DFT results

- tetragonal Fe5CoPd2Ni2 (P4/mmm), (001) in-plane biaxial strain of +2%, no out-of-plane cell relaxation: PBEsol mean nearest-neighbour distance 2.534 Å, min. Fe–1NN distance 2.446 Å, longest Fe–neighbour distance in the first coordination sphere 2.680 Å
- tetragonal MgZrZn (P4/nmm): HSE06 electronic DOS in a window of about ±0.2 eV centered on the Fermi energy 0.484 states/eV per atom